Simulation summary

CaGa7 (space group #12) by r2SCAN -> gallium 4s occupation number per atom 1.2, barycentre of the filled part of the Ga 4s band referenced to the Fermi energy -5.92 eV, gallium 4p occupation number per atom 2.0, barycentre of the filled part of the Ga 4p band referenced to the Fermi energy -3.94 eV
Hf3NiIr2Ga2Al (space group Amm2) by r2SCAN -> hafnium 5d occupation number per atom 3.0, barycentre of the filled part of the Hf 5d band referenced to the Fermi energy -2.93 eV, nickel 3d occupation number per atom 8.8, barycentre of the filled part of the Ni 3d band referenced to the Fermi energy -2.13 eV, iridium 5d occupation number per atom 7.9, barycentre of the filled part of the Ir 5d band referenced to the Fermi energy -3.34 eV
C12H8N2O4Pd (space group P21/c) by r2SCAN+rVV10 -> carbon 2p occupation number per atom 2.6, C 2p-band center vs. VBM (occupied states) -5.52 eV, oxygen 2p occupation number per atom 4.7, O 2p-band center vs. VBM (occupied states) -3.65 eV
RbBaPS4 (space group #62) by r2SCAN+rVV10 -> rubidium 4p occupation number per atom 6.0, Rb 4p-band center vs. VBM (occupied states) -10.38 eV, barium 5p occupation number per atom 6.0, Ba 5p-band center vs. VBM (occupied states) -11.96 eV, phosphorus 3p occupation number per atom 2.8, sulfur 3p occupation number per atom 4.9
C2H18F6N8O2Si (space group P-1) by r2SCAN+rVV10 -> nitrogen 2p occupation number per atom 4.0, N 2p-band center vs. VBM (occupied states) -4.71 eV, hydrogen 1s occupation number per atom 0.4, H 1s-band center vs. VBM (occupied states) -7.16 eV, fluorine 2p occupation number per atom 5.6, F 2p-band center vs. VBM (occupied states) -4.06 eV
Y3Ru3Ge2Si (space group #189) by r2SCAN -> yttrium 4d occupation number per atom 2.2, barycentre of the filled part of the Y 4d band referenced to the Fermi energy -2.45 eV, ruthenium 4d occupation number per atom 7.4, barycentre of the filled part of the Ru 4d band referenced to the Fermi energy -2.05 eV, germanium 4s occupation number per atom 1.3, barycentre of the filled part of the Ge 4s band referenced to the Fermi energy -8.63 eV
LaY2ScIn4 (space group #166) by r2SCAN -> lanthanum 5d occupation number per atom 2.4, barycentre of the filled part of the La 5d band referenced to the Fermi energy -1.99 eV, lanthanum 4f occupation number per atom 0.1, barycentre of the filled part of the La 4f band referenced to the Fermi energy -1.14 eV, yttrium 4d occupation number per atom 2.1, barycentre of the filled part of the Y 4d band referenced to the Fermi energy -1.96 eV
MgIrPtZn (space group #216) by r2SCAN -> iridium 5d occupation number per atom 8.6, barycentre of the filled part of the Ir 5d band referenced to the Fermi energy -2.13 eV, platinum 5d occupation number per atom 9.3, barycentre of the filled part of the Pt 5d band referenced to the Fermi energy -3.31 eV, zinc 3d occupation number per atom 10, barycentre of the filled part of the Zn 3d band referenced to the Fermi energy -6.89 eV
manganese(III) orthophosphate (space group #15) by r2SCAN+U -> manganese 3d occupation number per atom 4.9, Mn 3d-band center vs. VBM (occupied states) -3.66 eV, phosphorus 3p occupation number per atom 1.0, P 3p-band center vs. VBM (occupied states) -5.75 eV, oxygen 2p occupation number per atom 5.0, O 2p-band center vs. VBM (occupied states) -3.53 eV
Sc2HgTl (space group #225) by r2SCAN -> scandium 3d occupation number per atom 1.9, barycentre of the filled part of the Sc 3d band referenced to the Fermi energy -1.59 eV, mercury 5d occupation number per atom 9.9, barycentre of the filled part of the Hg 5d band referenced to the Fermi energy -7.87 eV, thallium 6s occupation number per atom 1.5, barycentre of the filled part of the Tl 6s band referenced to the Fermi energy -7.30 eV
Y4IrSn3 (space group #25) by r2SCAN -> tin 5p occupation number per atom 3.0, barycentre of the filled part of the Sn 5p band referenced to the Fermi energy -2.47 eV
Ba2Al7Si (space group #115) by r2SCAN -> barium 5p occupation number per atom 5.9, barycentre of the filled part of the Ba 5p band referenced to the Fermi energy -13.72 eV, aluminum 3p occupation number per atom 2.4, barycentre of the filled part of the Al 3p band referenced to the Fermi energy -3.06 eV, silicon 3p occupation number per atom 2.9, barycentre of the filled part of the Si 3p band referenced to the Fermi energy -3.30 eV
La2NbRh3As4 (space group #115) by r2SCAN -> rhodium 4d occupation number per atom 8.3, barycentre of the filled part of the Rh 4d band referenced to the Fermi energy -2.76 eV, arsenic 4s occupation number per atom 1.5, barycentre of the filled part of the As 4s band referenced to the Fermi energy -11.77 eV, arsenic 4p occupation number per atom 3.4, barycentre of the filled part of the As 4p band referenced to the Fermi energy -4.07 eV
Cs6NbP4 (space group #186) by r2SCAN+rVV10 -> cesium 5p occupation number per atom 5.9, barycentre of the filled part of the Cs 5p band referenced to the Fermi energy -9.42 eV, niobium 4d occupation number per atom 4.1, phosphorus 3p occupation number per atom 4.3, barycentre of the filled part of the P 3p band referenced to the Fermi energy -1.11 eV
CdGa4P4S (space group #160) by r2SCAN -> cadmium 4d occupation number per atom 10, Cd 4d-band center vs. VBM (occupied states) -8.37 eV, gallium 4s occupation number per atom 1.0, Ga 4s-band center vs. VBM (occupied states) -7.17 eV, gallium 4p occupation number per atom 1.8, phosphorus 3p occupation number per atom 3.8
filled skutterudite NdOs4As12 by r2SCAN -> arsenic 4p occupation number per atom 3.3, barycentre of the filled part of the As 4p band referenced to the Fermi energy -3.28 eV
La2Pd3Zn5 (space group #72) by r2SCAN -> zinc 3d occupation number per atom 10, barycentre of the filled part of the Zn 3d band referenced to the Fermi energy -7.42 eV
Sc6IrAl5 (space group #65) by r2SCAN -> scandium 3d occupation number per atom 2.0, barycentre of the filled part of the Sc 3d band referenced to the Fermi energy -2.24 eV, iridium 5d occupation number per atom 8.0, barycentre of the filled part of the Ir 5d band referenced to the Fermi energy -3.21 eV, aluminum 3p occupation number per atom 2.4, barycentre of the filled part of the Al 3p band referenced to the Fermi energy -2.87 eV
Na4Ca2SiP4 (space group #9) by r2SCAN -> silicon 3p occupation number per atom 2.6, phosphorus 3p occupation number per atom 4.6, P 3p-band center vs. VBM (occupied states) -1.48 eV
Cs3HSe2O8 (space group C2/m) by r2SCAN -> oxygen 2p occupation number per atom 4.9, O 2p-band center vs. VBM (occupied states) -1.72 eV
YMg5Pd (space group #63) by r2SCAN -> yttrium 4d occupation number per atom 2.6, barycentre of the filled part of the Y 4d band referenced to the Fermi energy -1.76 eV, palladium 4d occupation number per atom 9.5, barycentre of the filled part of the Pd 4d band referenced to the Fermi energy -3.47 eV
gamma-calcium orthosilicate by r2SCAN -> silicon 3p occupation number per atom 0.9, Si 3p-band center vs. VBM (occupied states) -3.36 eV, oxygen 2p occupation number per atom 5.3, O 2p-band center vs. VBM (occupied states) -1.79 eV
Ag5F (space group #8) by r2SCAN -> silver 4d occupation number per atom 9.9, barycentre of the filled part of the Ag 4d band referenced to the Fermi energy -4.37 eV, fluorine 2p occupation number per atom 5.7, barycentre of the filled part of the F 2p band referenced to the Fermi energy -4.96 eV
Y2Cu2GeSi (space group #187) by r2SCAN -> yttrium 4d occupation number per atom 2.1, barycentre of the filled part of the Y 4d band referenced to the Fermi energy -2.76 eV, copper 3d occupation number per atom 9.7, barycentre of the filled part of the Cu 3d band referenced to the Fermi energy -3.60 eV, germanium 4s occupation number per atom 1.4, barycentre of the filled part of the Ge 4s band referenced to the Fermi energy -9.07 eV
Ca3PdZn3 (space group #12) by r2SCAN -> palladium 4d occupation number per atom 9.7, barycentre of the filled part of the Pd 4d band referenced to the Fermi energy -3.06 eV, zinc 3d occupation number per atom 10, barycentre of the filled part of the Zn 3d band referenced to the Fermi energy -7.35 eV
Ti2NbS6 (space group #12) by r2SCAN+rVV10 -> titanium 3d occupation number per atom 2.7, niobium 4d occupation number per atom 3.9, sulfur 3p occupation number per atom 4.5, barycentre of the filled part of the S 3p band referenced to the Fermi energy -3.42 eV
NaBaAs (space group #189) by r2SCAN+rVV10 -> barium 5p occupation number per atom 6.0, Ba 5p-band center vs. VBM (occupied states) -13.28 eV, arsenic 4s occupation number per atom 1.8, As 4s-band center vs. VBM (occupied states) -9.07 eV, arsenic 4p occupation number per atom 4.9, As 4p-band center vs. VBM (occupied states) -1.07 eV
Lu2TiO5 (space group #62) by r2SCAN -> oxygen 2p occupation number per atom 4.9, O 2p-band center vs. VBM (occupied states) -2.25 eV
Ba3Au2P4 (space group #12) by r2SCAN+rVV10 -> barium 5p occupation number per atom 6.0, barycentre of the filled part of the Ba 5p band referenced to the Fermi energy -14.05 eV, gold 5d occupation number per atom 9.6, barycentre of the filled part of the Au 5d band referenced to the Fermi energy -5.63 eV, phosphorus 3p occupation number per atom 4.1, barycentre of the filled part of the P 3p band referenced to the Fermi energy -3.89 eV
Ti6Ga2N (space group #123) by r2SCAN -> titanium 3d occupation number per atom 2.9, barycentre of the filled part of the Ti 3d band referenced to the Fermi energy -1.69 eV, gallium 4s occupation number per atom 1.2, barycentre of the filled part of the Ga 4s band referenced to the Fermi energy -7.22 eV, gallium 4p occupation number per atom 2.7, barycentre of the filled part of the Ga 4p band referenced to the Fermi energy -2.70 eV
BaMnGa3 (space group Pm-3m) by r2SCAN -> barium 5p occupation number per atom 5.9, barycentre of the filled part of the Ba 5p band referenced to the Fermi energy -13.51 eV, manganese 3d occupation number per atom 5.9, barycentre of the filled part of the Mn 3d band referenced to the Fermi energy -1.98 eV, gallium 4s occupation number per atom 1.4, barycentre of the filled part of the Ga 4s band referenced to the Fermi energy -5.75 eV
K3ReO2(CN)4 (space group #2) by r2SCAN -> potassium 3p occupation number per atom 6.0, K 3p-band center vs. VBM (occupied states) -12.00 eV, rhenium 5d occupation number per atom 4.9, Re 5d-band center vs. VBM (occupied states) -3.55 eV, carbon 2p occupation number per atom 2.5, C 2p-band center vs. VBM (occupied states) -3.45 eV